Simulation summary

zinc-blende gallium arsenide, (Vac_As + H_i) complex by HSE (remark: v_As–H_i can rearrange into a lower defect) → metastable E(2+/+) - E_VBM 0.81 eV, metastable E_CBM - E(2+/+) 0.54 eV, metastable E(+/0) - E_VBM 0.33 eV, metastable donor ionization energy (+/0) 1.02 eV, metastable acceptor ionization energy (0/−) 1.18 eV, metastable E_CBM - E(0/−) 0.17 eV
CdMg2S3 (Fdd2, orthorhombic), Li_Mg center, site 8a at 0 0 0.5 by r²SCAN with HSE06 band edges → acceptor ionization energy (0/−) 1.01 eV, E_CBM - E(0/−) 2.56 eV
Cu2HgS3SiTe (Cm, monoclinic), Vac_S center, site 2a at 0.89 0 0.73, in the growth that favours it most by r²SCAN with HSE06 band edges → formation energy with the Fermi level at midgap 0.60 eV
α-quartz SiO2 (P3221), interstitial Na by HSE (remark: the host may rearrange around Na_i(-1); shallow levels aren't counted) → minimum stable charge -1 e
CdCu2GeS2Se2 (C2, monoclinic), Li_Cd center, in the growth that favours it most by r²SCAN with HSE06 band edges → E_f(q = 0, EF = E_VBM) 0.68 eV, E_f(q = -1, EF = E_VBM) 0.73 eV
orthorhombic MgSiN2 (Pna21), Mg and Si on each other's sites, charge: 0 by r²SCAN → swap energy ΔE_swap for two nearby atoms 3.18 eV
ordered Ga0.5Al0.5P (P-4m2, tetragonal), Mg_Ga center by r²SCAN with HSE06 band edges → acceptor ionization energy (0/−) 0.06 eV, E_CBM - E(0/−) 2.23 eV
BFe6Ga2(11-20) surface (P-62m, hexagonal), terminated by Fe over 2 Fe by r²SCAN → work function Φ 3.9 eV
Dy2OS2 (P2_1/c, monoclinic), vanadium on the Dy site, site 4e at 0.08 0.14 0.32, in the growth that favours it most by r²SCAN with HSE06 band edges → E_f(q = +2, EF = E_VBM) 0.03 eV, E_f(q = +1, EF = E_VBM) 0.37 eV, E_f(q = 0, EF = E_VBM) 1.36 eV, E_f(q = -1, EF = E_VBM) 3.47 eV
CuSn3Zr5(0001) surface (P6_3/mcm, hexagonal), terminated by a half layer of Zr2Cu over Zr3Sn3 by r²SCAN → mean in-plane tensile surface stress 1.4 N/m
Gd3Nb0.7Sb0.3O7 (Cmcm, orthorhombic), randomly mixed alloy by r²SCAN (remark: The cell didn't keep the structure that is given, since the atoms of one kind of site moved 0.22 Å together, so its values are those of a distorted form) → mixing enthalpy ΔH_mix -1.8 meV/atom, symmetric Margules parameter W -0.092 eV per shared site, net spin magnetization 0.00 μB per atom, D_calc 7.51 g/cc, unit-cell volume increase over the Vegard value 0.7 %
Mg2SnS4 (Pnma), Sb on Sn's site, in the growth that favours it most by r²SCAN with HSE06 band edges → E_f(q = +1, EF = E_VBM) -0.95 eV, E_f(q = 0, EF = E_VBM) 0.97 eV, E_f(q = -1, EF = E_VBM) 3.23 eV
CdZn4O5 (I-4m2), In on Cd's site by r²SCAN with HSE06 band edges → E(+/0) - E_VBM 1.86 eV, donor ionization energy (+/0) 0.02 eV
Bi2MgO4 (C2/m, monoclinic), Vac_Bi center by r²SCAN with HSE06 band edges → unpaired electron count at charge +3 0.00, unpaired electron count at charge +2 1, unpaired electron count at charge +1 0.00, unpaired electron count at charge 0 1, unpaired electron count at charge -1 0.00, unpaired electron count at charge -2 1
BiSe3Y (P2_1/m, monoclinic), Sn_Bi center by r²SCAN+rVV10 with HSE06 band edges → unpaired electron count at charge +1 0.00, unpaired electron count at charge 0 1, unpaired electron count at charge -1 0.00
scandium oxysulfide (Sc2O2S) (P6_3/mmc, hexagonal), H_i center by DD-RSH-CAM → E(+/−) - E_VBM 2.21 eV, E_CBM - E(+/−) 1.60 eV
B2S4Sr (P2_1/c, monoclinic), B_i center, in the growth that favours it most by r²SCAN with HSE06 band edges → E_f(q = +3, EF = E_VBM) -0.66 eV, E_f(q = +2, EF = E_VBM) 0.63 eV
Ga3PtY4(001) surface (Imm2, orthorhombic), terminated by Y over Ga by r²SCAN → work function Φ 2.8 eV
BiO7Ti8(130) surface (Cmmm, orthorhombic), terminated by Bi over O and, on the other side, terminated by O over Ti by r²SCAN → average surface energy of the two slab faces 1.48 J/m^2, average tensile surface stress (τ11 + τ22)/2 0.7 N/m
K2S2SeTh (C2/m, monoclinic), H_i center, in the growth that favours it most by r²SCAN+rVV10 with HSE06 band edges → formation energy with the Fermi level at midgap 1.60 eV
zinc-blende Si0.5Ge0.5 (F-43m, cubic), (B_Si + Vac_Si) complex, an ordered alloy by HSE (remark: B_Si–v_Si(-3) can rearrange into a lower defect; B_Si–v_Si can rearrange into a lower defect) → E(2−/3−) - E_VBM 1.00 eV, E_CBM - E(2−/3−) 0.09 eV
La4Zr3O12 (P1), Mg on La's site, site 1a at 0.56 0.09 0.26 by r²SCAN with HSE06 band edges (remark: further charges may be stable) → unpaired electron count at charge +2 1, unpaired electron count at charge -1 0.00
orthorhombic strontium bismuth niobate, La_Sr center, in the growth that favours it most by r²SCAN with HSE06 band edges (remark: further charges may be stable) → formation energy with the Fermi level at midgap -1.07 eV
GaSe2 (P1), F on Se's site, site 1a at 0.4 0.49 0.43, in the growth that favours it most by r²SCAN+rVV10 with HSE06 band edges → E_f(q = -1, EF = E_VBM) 1.13 eV